Calculated properties

Calculations on YSc₂InN₄ in I-4m2 (+2% biaxial strain in the (001) plane) with DFT-PBE (remark: doubtful) yield a harmonic average of the effective mass of holes over crystal directions of 0.292 m0.
Calculations on alpha-Si₃N₄ in P31c (+1.5% uniaxial strain along [1-100]) with DFT-PBEsol (remark: doubtful) yield a harmonic average of the effective mass of holes over crystal directions of 1.341 m0.
With DFT-PBE, we obtain for Ba₂SrTi₃O₉ in Pmm2 (remark: doubtful: the cell's symmetry or starting geometry may have kept it from a lower structure) a harmonic average of the effective mass of holes over crystal directions of 1.268 m0.
With DFT-PBEsol, we obtain for Ga₂AlAs₃ in P3m1 (on the lattice of Ga2AlP3) a harmonic average of the effective mass of holes over crystal directions of 0.177 m0.